Computed values

crystal	space group	functional	result
SrAg3Ga	I4mm	r²SCAN	⟨V_Bader⟩(Sr) 20.2 Å3; ⟨V_Bader⟩(Ag) 24.2 Å3; ⟨V_Bader⟩(Ga) 20.2 Å3
Mg2Al7	P-31m	r²SCAN	⟨V_Bader⟩(Mg) 6.3 Å3; ⟨V_Bader⟩(Al) 20.4 Å3
Sr5Al3F19	I4/m	r²SCAN	⟨V_Bader⟩(Sr) 16.6 Å3; ⟨V_Bader⟩(Al) 3.0 Å3; ⟨V_Bader⟩(F) 13.7 Å3
Zr5Ru4Zn	P4/mmm	r²SCAN	⟨V_Bader⟩(Zr) 13.7 Å3; ⟨V_Bader⟩(Ru) 21.9 Å3; ⟨V_Bader⟩(Zn) 19.3 Å3
Sc5Ga2Sb2	Cmce	r²SCAN	⟨V_Bader⟩(Sc) 12.6 Å3; ⟨V_Bader⟩(Ga) 29.6 Å3; ⟨V_Bader⟩(Sb) 38.8 Å3
YNi2CuGa4	R-3m	r²SCAN	⟨V_Bader⟩(Y) 16.4 Å3; ⟨V_Bader⟩(Ni) 14.7 Å3; ⟨V_Bader⟩(Cu) 11.9 Å3; ⟨V_Bader⟩(Ga) 16.2 Å3
Ga3AlCl6	Cmc2_1	r²SCAN+rVV10	⟨V_Bader⟩(Ga) 25.0 Å3; ⟨V_Bader⟩(Al) 4.5 Å3; ⟨V_Bader⟩(Cl) 32.9 Å3
BaCeSe4	C2/m	r²SCAN+rVV10	⟨V_Bader⟩(Ba) 26.6 Å3; ⟨V_Bader⟩(Ce) 19.2 Å3; ⟨V_Bader⟩(Se) 30.8 Å3
CuAl	Pmma	r²SCAN	⟨V_Bader⟩(Cu) 16.8 Å3; ⟨V_Bader⟩(Al) 9.2 Å3
Pu2RuAg	P4/mmm	r²SCAN	⟨V_Bader⟩(Pu) 21.5 Å3; ⟨V_Bader⟩(Ru) 21.6 Å3; ⟨V_Bader⟩(Ag) 24.4 Å3
HfCoZn	Cmcm	r²SCAN	⟨V_Bader⟩(Hf) 14.2 Å3; ⟨V_Bader⟩(Co) 16.5 Å3; ⟨V_Bader⟩(Zn) 13.8 Å3
CsCu3MnSe4	P2_1/m	r²SCAN	⟨V_Bader⟩(Cs) 38.8 Å3; ⟨V_Bader⟩(Cu) 13.7 Å3; ⟨V_Bader⟩(Mn) 12.7 Å3; ⟨V_Bader⟩(Se) 32.0 Å3
Ba8Ag2Ge	Cm	r²SCAN	⟨V_Bader⟩(Ba) 47.2 Å3; ⟨V_Bader⟩(Ag) 55.7 Å3; ⟨V_Bader⟩(Ge) 52.2 Å3
Co(NH3)2Cl2	C2/m	r²SCAN+U+rVV10	⟨V_Bader⟩(Co) 10.5 Å3; ⟨V_Bader⟩(N) 14.7 Å3; ⟨V_Bader⟩(H) 3.4 Å3; ⟨V_Bader⟩(Cl) 28.1 Å3
NaScIn2I6	R3	r²SCAN+rVV10	⟨V_Bader⟩(Na) 9.9 Å3; ⟨V_Bader⟩(Sc) 11.4 Å3; ⟨V_Bader⟩(In) 34.4 Å3; ⟨V_Bader⟩(I) 50.0 Å3
URh2Ge2	P4/nmm	r²SCAN	⟨V_Bader⟩(U) 21.0 Å3; ⟨V_Bader⟩(Rh) 18.8 Å3; ⟨V_Bader⟩(Ge) 15.2 Å3
HfTiSnC	P-3m1	r²SCAN	⟨V_Bader⟩(Hf) 13.6 Å3; ⟨V_Bader⟩(Ti) 10.1 Å3; ⟨V_Bader⟩(Sn) 26.7 Å3; ⟨V_Bader⟩(C) 14.1 Å3
Co5Ir3	C2/c	r²SCAN	⟨V_Bader⟩(Co) 10.1 Å3; ⟨V_Bader⟩(Ir) 15.8 Å3
Ba5SrBi4	C2/m	r²SCAN+rVV10	⟨V_Bader⟩(Ba) 33.8 Å3; ⟨V_Bader⟩(Sr) 25.5 Å3; ⟨V_Bader⟩(Bi) 64.7 Å3
YNi8In3	R3m	r²SCAN	⟨V_Bader⟩(Y) 13.5 Å3; ⟨V_Bader⟩(Ni) 13.0 Å3; ⟨V_Bader⟩(In) 16.5 Å3
Li5Br4Cl	P3m1	r²SCAN	⟨V_Bader⟩(Li) 3.8 Å3; ⟨V_Bader⟩(Br) 45.1 Å3; ⟨V_Bader⟩(Cl) 39.7 Å3
YMg3Sn6	P21/m	r²SCAN	⟨V_Bader⟩(Y) 18.6 Å3; ⟨V_Bader⟩(Mg) 8.0 Å3; ⟨V_Bader⟩(Sn) 35.3 Å3
MgHgSe2	Cm	r²SCAN+rVV10	⟨V_Bader⟩(Mg) 6.8 Å3; ⟨V_Bader⟩(Hg) 26.9 Å3; ⟨V_Bader⟩(Se) 38.0 Å3
MgCu2Zn9	P6/mmm	r²SCAN	⟨V_Bader⟩(Mg) 6.4 Å3; ⟨V_Bader⟩(Cu) 13.3 Å3; ⟨V_Bader⟩(Zn) 15.4 Å3